- TlCu2ZrF8 (No. 12): r2SCAN+U magnetic moment per atom 0.08 Bohr magnetons per atom
- CuCdZnF6 (No. 15): r2SCAN+U magnetic moment per atom 0.00 Bohr magnetons per atom